According to r2SCAN, TiSnS₄ in I4̄ has an electron band mass of 0.68 m0.
According to r2SCAN, Lu₄InGaN₆ in P2/m (remark: doubtful) has an electron band mass of 0.36 m0.